First-principles data

Task: estimate the DFT (r2SCAN) result for the bound P–vacancy pair, with the vacancy on the Al site, in RhAl (Pm-3m) (P next to 8 Rh and 6 Al) (remark: not checked against measurements; the small cell strains the interstitial, raising its energy).
Answer: Eb of interstitial P to the vacancy (no ZPE, Eb > 0 for attraction) 5.12 eV and binding energy Eb between the vacancy and the P interstitial (zero-point vibrations included, positive if binding is favourable) 5.16 eV

Task: estimate the RPBE on rescaled r2SCAN geometries result for P trapped at a vacancy of Si in IrSi (Pnma) (P next to 6 Ir and 2 Si) (remark: not checked against measurements; the lowest interstitial has a host atom off its site, which may take a high barrier to reach; in the undisturbed crystal it would dissolve less, bind to vacancies more strongly and perhaps move faster).
Answer: Eb of interstitial P to the vacancy (no ZPE, Eb > 0 for attraction) 4.82 eV and P–vacancy binding energy (relative to interstitial P, positive for attraction, with r2SCAN ZPE correction) 4.83 eV